Calculated properties

formula & case & method & remark & result \\
\hline
amorphous InGaZnO$_{4}$ (a-InGaZnO$_{4}$) & In atom (neighbours O at 2.10, 2.12, 2.16, 2.19, 2.22 and 2.39 Å; nearest metal In at 3.21 Å), defect-free, quenched sample 2 & LAK ΔSCF on r²SCAN geometries & not checked against measurements; a learned potential made the glass & In 3d BE shift vs. mean In BE of the defect-free film -0.11 eV \\
Ru_Cu at the (101)[010] symmetric tilt grain boundary in θ-CuAl$_{2}$ & substituting for Cu 2.0 Å from the boundary plane, one solute atom per 0.92 nm² & r2SCAN & not checked against measurements; a lower structure of the clean boundary exists & ΔE$_{seg}$ from a substitutional site in bulk CuAl$_{2}$ (negative = attractive) -0.27 eV \\